Compound	Case	Method	Remark	Result
Ta-substituted InGaZnO4 (R3m, 11.1% of the Ga sublattice, 1.4×10²¹ cm⁻³)	crystal with Ga and Zn in separate layers, periodic array of neutral dopants, at the undoped r2SCAN lattice, site symmetry m, no spin-orbit coupling	DFT-r2SCAN	not checked against measurements; another form is close in energy, and other methods may prefer it	Fermi level position above the CBM 1.800 eV
Zn2SnO4 (P4122) doped with 3.1×10^21 cm^-3 Ga on Zn sites (12.5% substitution)	periodic array of neutral dopants, site beside 6 O, at the undoped r2SCAN lattice, site symmetry 2, no spin-orbit coupling	HSE06 on r2SCAN geometries	not checked against measurements; another form is close in energy, and other methods may prefer it	EF − EC (rigid-band approximation, undoped host at the same electron concentration) 1.938 eV; Fermi-level density of states N(EF) for the same number of electrons in rigid host bands 3.4e+21 per eV per cm³
α-Ga2O3 (R-3c) doped with Si on 3.12% of the Ga sites (1.3×10²¹ cm⁻³)	periodic array of neutral dopants, at the undoped r2SCAN lattice, no spin-orbit coupling	HSE06 on r2SCAN geometries	not checked against measurements	Fermi level position above the CBM 1.323 eV
heavily doped ZnSe (F-43m) with 1.56% substitution of Se by Cl ([Cl] = 3.4×10²⁰ cm⁻³)	periodic array of neutral dopants, at the undoped r2SCAN lattice, no spin-orbit coupling	TASK on r2SCAN geometries	not checked against measurements	EF − EC (undoped host with the same number of electrons in jellium) 0.770 eV
MgZnO2:Nb (space group Pmc2₁) with Nb substituting 6.25% of Mg, [Nb_Mg] = 1.3×10²¹ cm⁻³	ordered alloy, periodic array of neutral dopants, at the undoped r2SCAN lattice, no spin-orbit coupling	TASK on r2SCAN geometries	not checked against measurements	Fermi level position above the CBM 1.000 eV
GaN (P63mc) with Zr on 2.78% of the Ga sites (1.2×10²¹ cm⁻³)	periodic array of neutral dopants, at the undoped r2SCAN lattice, no spin-orbit coupling	HSE06 on r2SCAN geometries	not checked against measurements	Fermi level position above the CBM 1.326 eV
Br-substituted R3m InGaZnO4 (O-site fraction 1.56%, dopant density 7.7×10²⁰ cm⁻³)	crystal with Ga and Zn in separate layers, periodic array of neutral dopants, site beside 1 Ga and 3 Zn, at the undoped r2SCAN lattice, no spin-orbit coupling	DFT-r2SCAN	not checked against measurements	EF − EC (undoped host with the same number of electrons in jellium) 1.003 eV
ZnSe (F-43m) with I on 1.56% of the Se sites (3.4×10²⁰ cm⁻³)	periodic array of neutral dopants, at the undoped r2SCAN lattice, no spin-orbit coupling	TASK on r2SCAN geometries	not checked against measurements	EF − EC (undoped host with the same number of electrons in jellium) 0.770 eV
bulk BP (F-43m) in which Si substitutes for 6.25% of the B (N_Si = 2.7×10²¹ cm⁻³)	periodic array of neutral dopants, at the undoped r2SCAN lattice, no spin-orbit coupling	DFT-r2SCAN	not checked against measurements	EF − EC (rigid-band approximation, undoped host at the same electron concentration) 0.468 eV; Fermi-level density of states N(EF) for the same number of electrons in rigid host bands 9.4e+21 per eV per cm³
bulk GaSb (F-43m) in which Te substitutes for 6.25% of the Sb (N_Te = 1.1×10²¹ cm⁻³)	periodic array of neutral dopants, at the undoped r2SCAN+rVV10 lattice, no spin-orbit coupling	LAK on r2SCAN geometries	not checked against measurements; the sampled k-points may miss some valleys	EF − EC (undoped host with the same number of electrons in jellium) 0.566 eV
ZnO (hexagonal, P63mc) with 2.78% V occupancy on the Zn site (1.2×10²¹ cm⁻³)	periodic array of neutral dopants, at the undoped r2SCAN lattice, no spin-orbit coupling	DFT-r2SCAN	not checked against measurements	Fermi level position above the CBM 1.174 eV
Zn2SnO4 (P4122) doped with 3.1×10^21 cm^-3 Sb on Sn sites (25% substitution)	periodic array of neutral dopants, at the undoped r2SCAN lattice, no spin-orbit coupling	HSE06 on r2SCAN geometries	not checked against measurements	EF − EC (undoped host with the same number of electrons in jellium) 2.056 eV
Sb_Ti-doped cubic SrTiO3 (Pm-3m) at 6.25% Ti-site occupancy (1.0×10^21 cm^-3)	periodic array of neutral dopants, at the undoped r2SCAN lattice, no spin-orbit coupling	DFT-r2SCAN	not checked against measurements; forms that distort the whole host were lower	EF − EC (rigid-band approximation, undoped host at the same electron concentration) 0.151 eV; Fermi-level density of states N(EF) for the same number of electrons in rigid host bands 1.3e+22 per eV per cm³
heavily doped BAs (F-43m) with 1.56% substitution of B by Ge ([Ge] = 5.7×10²⁰ cm⁻³)	periodic array of neutral dopants, at the undoped r2SCAN lattice, no spin-orbit coupling	DFT-r2SCAN	not checked against measurements	Fermi level position above the CBM 0.168 eV
bulk AlAs (F-43m) in which Se substitutes for 6.25% of the As (N_Se = 1.4×10²¹ cm⁻³)	periodic array of neutral dopants, at the undoped r2SCAN lattice, no spin-orbit coupling	DFT-r2SCAN	not checked against measurements	EF − EC (rigid-band approximation, undoped host at the same electron concentration) 0.485 eV; Fermi-level density of states N(EF) for the same number of electrons in rigid host bands 5.2e+21 per eV per cm³
Br-substituted γ-InSe (R3m, 2% Br on the Se site, 3.4×10²⁰ cm⁻³)	bulk layered crystal, periodic array of neutral dopants, site beside 3 In (in its layer's upper half, along z), at the undoped r2SCAN+rVV10 lattice, site symmetry 3m, no spin-orbit coupling	r2SCAN on r2SCAN+rVV10 geometries	not checked against measurements; another form is close in energy, and other methods may prefer it; the sampled k-points may miss some valleys	EF − EC (undoped host with the same number of electrons in jellium) 0.724 eV
anatase TiO2 (I41/amd) with H at 3.12% of the O positions and a dopant density of 1.8 × 10²¹ /cm³	periodic array of neutral dopants, at the undoped r2SCAN lattice, no spin-orbit coupling	LAK on r2SCAN geometries	not checked against measurements	EF − EC (undoped host with the same number of electrons in jellium) 0.438 eV
bulk BP (F-43m) in which Sn substitutes for 6.25% of the B (N_Sn = 2.7×10²¹ cm⁻³)	periodic array of neutral dopants, at the undoped r2SCAN lattice, no spin-orbit coupling	LAK on r2SCAN geometries	not checked against measurements	EF − EC (rigid-band approximation, undoped host at the same electron concentration) 0.460 eV; Fermi-level density of states N(EF) for the same number of electrons in rigid host bands 9.4e+21 per eV per cm³
heavily doped CdTe (F-43m) with 3.12% substitution of Cd by Al ([Al] = 4.5×10²⁰ cm⁻³)	periodic array of neutral dopants, at the undoped r2SCAN+rVV10 lattice, no spin-orbit coupling	TASK on r2SCAN geometries	not checked against measurements	EF − EC (rigid-band approximation, undoped host at the same electron concentration) 0.881 eV; Fermi-level density of states N(EF) for the same number of electrons in rigid host bands 1.6e+21 per eV per cm³
InN (hexagonal, P63mc) with 6.25% O occupancy on the N site (2.0×10²¹ cm⁻³)	periodic array of neutral dopants, at the undoped r2SCAN lattice, no spin-orbit coupling	LAK on r2SCAN geometries	not checked against measurements	EF − EC (undoped host with the same number of electrons in jellium) 2.031 eV
ZnO (P63mc) with Sc on 1.39% of the Zn sites (5.9×10²⁰ cm⁻³)	periodic array of neutral dopants, at the undoped r2SCAN lattice, no spin-orbit coupling	TASK on r2SCAN geometries	not checked against measurements	EF − EC (rigid-band approximation, undoped host at the same electron concentration) 0.789 eV; Fermi-level density of states N(EF) for the same number of electrons in rigid host bands 1.4e+21 per eV per cm³
I-substituted R3m InGaZnO4 (O-site fraction 1.56%, dopant density 7.7×10²⁰ cm⁻³)	crystal with Ga and Zn in separate layers, periodic array of neutral dopants, site beside 1 Ga and 3 Zn, at the undoped r2SCAN lattice, no spin-orbit coupling	DFT-r2SCAN	not checked against measurements	EF − EC (rigid-band approximation, undoped host at the same electron concentration) 1.000 eV; Fermi-level density of states N(EF) for the same number of electrons in rigid host bands 1.5e+21 per eV per cm³
Ta-doped Zn2SnO4 (P4122) with 6.25% of the Sn sites substituted (7.7×10²⁰ cm⁻³)	periodic array of neutral dopants, at the undoped r2SCAN lattice, no spin-orbit coupling	TASK on r2SCAN geometries	not checked against measurements	EF − EC (rigid-band approximation, undoped host at the same electron concentration) 0.888 eV; Fermi-level density of states N(EF) for the same number of electrons in rigid host bands 1.6e+21 per eV per cm³
Zn2SnO4 (P4122) doped with 1.5×10^21 cm^-3 F on O sites (3.12% substitution)	periodic array of neutral dopants, site beside 3 Zn and 1 Sn, at the undoped r2SCAN lattice, site symmetry 1, no spin-orbit coupling	LAK on r2SCAN geometries	not checked against measurements; another form is close in energy, and other methods may prefer it	EF − EC (rigid-band approximation, undoped host at the same electron concentration) 1.361 eV; Fermi-level density of states N(EF) for the same number of electrons in rigid host bands 2.2e+21 per eV per cm³